DFT results

compound & theory & ideal work of separation [J m-2] & shortest interatomic distance across the interface [Å] & interface dipole barrier [eV] \\
\hline
tetragonal Ba2SnO4 (001)/cubic Ge (110), fit 2 & r²SCAN+rVV10 & 0.640 & 1.94 & -3.25 \\